r2SCAN+rVV10 run on Na2Sn2Se3 (I213) finished: G = 8 GPa, Young's modulus = 21 GPa
the study of doping limits (r2SCAN, against HSE06's band edges) run on AlZn2CuS4 (#121) finished: n-type doping limit below the CBM = 1.13 eV, p-type pinning level E_pin − E_VBM = 0.42 eV